DFT-r2SCAN predicts that Fe3Co8NiPd in Cm, No. 8 (remark: doubtful: it includes the strain energy of another functional's geometry) has a formation energy referenced to the C2/m phases of Fe3Co8Ni2 and Fe3Co8Pd2 of 2.364 meV atom⁻¹.